Computed values

formula  symmetry  method  remark  ΔH_mix relative to CuRhO2 (R-3m) and CuInO2 (R-3m) [meV atom⁻¹]
Cu3In2RhO6  C2/m  WC  doubtful: it includes the strain energy of another functional's geometry  -5.454